SrNb6O16 (Amm2, orthorhombic) by r²SCAN => ΔHf -3.0 eV atom⁻¹